compound  space group  system  theory  remark  result
Y6P3TeS2  No. 12  +2.25% shear strain between [100] and [010]  r²SCAN  -  calculated band gap E_g 0.0 eV
SrPtP2  No. 10  on the lattice of SrPtAs2  HSE06  without LO-TO splitting  maximum zone-center phonon frequency (no LO-TO splitting) 346 1/cm
MoZr2TiN4  No. 25  -  PBEsol  -  ΔH_f -1.5 eV per atom
LiBiOSe  No. 129  -1.5% biaxial strain in the (001) plane  MS1  -  strain energy per atom 3.359 meV per atom; average in-plane stress (σ_xx + σ_yy)/2 (tensile > 0) -2.580 GPa
α-yttrium trialuminide  -  -  mBEEF  -  V/N 20 A^3/atom
NS2O  No. 2  at 4 GPa  HSE06+D3(BJ)  -  lowest zone-center optical phonon frequency (negative if imaginary) 46.37 1/cm
RuIr7  No. 225  -  mBEEF  -  V/N 14 A^3/atom
Cd3Ga2  No. 164  -  HISS+SOC  without LO-TO splitting  maximum zone-center phonon frequency (no LO-TO splitting) 142 1/cm
KAgGeCl6  No. 216  -  HSE06  -  density ρ 3.164 g/cm^3; average nearest-neighbor distance 2.542 Å; unit-cell parameter a 9.682 Å; ⟨d⟩ from the Ag site to its 12 NNs 3.426 Å
IrAgCu3  No. 8  +3.6% biaxial strain in the (001) plane  SOGGA11  -  V/N 15 A^3/atom
Cs2PdH4  No. 136  -  HSE06  -  calculated band gap E_g 4.2 eV
Ba3La  Fm-3m  -  WC  -  single-crystal elastic constant C44 15.54 GPa; isotropic Poisson ratio (VRH) 0.197; v_L (polycrystal) 2.502 km/s; polycrystalline shear wave velocity 1.537 km/s; θ_D from the mean sound velocity 139.5 K
monocalcium aluminate  No. 11  -1.6% biaxial strain in the (001) plane  PBEsol  -  strain energy per atom 6.649 meV per atom; average in-plane stress (σ_xx + σ_yy)/2 (tensile > 0) -6.611 GPa
SrOBr  No. 12  on the lattice of CaOBr  HSE06+D3  -  average nearest-neighbor distance 2.296 Å; ⟨d⟩ from the Sr site to its 4 NNs 2.520 Å
CdB2SiO6  No. 148  -  PBEsol  -  single-crystal elastic constant C13 99.32 GPa; single-crystal elastic constant C33 190.3 GPa; single-crystal elastic constant C44 48.02 GPa; isotropic Poisson ratio (VRH) 0.297; v_L (polycrystal) 7.701 km/s; polycrystalline shear wave velocity 4.137 km/s
Na2YBiO4  No. 10  at 5 GPa  r2SCAN+D3(BJ)-ATM  without LO-TO splitting  maximum zone-center phonon frequency (no LO-TO splitting) 504 1/cm